{"formula": "trigonal SnGe₅", "sg": "P3m1, trigonal", "case": "at 1.5 gigapascals", "xc": "DFT-r2SCAN", "relative change in volume ΔV/V_0 [%]": -2.228}
{"formula": "tetragonal Al₃P₂As", "sg": "P4̄m2, tetragonal", "case": "at 4 gigapascals", "xc": "DFT-r2SCAN", "relative change in volume ΔV/V_0 [%]": -4.171}
{"formula": "trigonal BaMg₂N₂", "sg": "P3̄m1, trigonal", "case": "at 9 gigapascals", "xc": "DFT-r2SCAN", "relative change in volume ΔV/V_0 [%]": -7.820}
{"formula": "tetragonal PbCl₄ (lead tetrachloride)", "sg": "I4̄2m, tetragonal", "case": "at 4.5 gigapascals", "xc": "HSE06+D3", "relative change in volume ΔV/V_0 [%]": -27.57}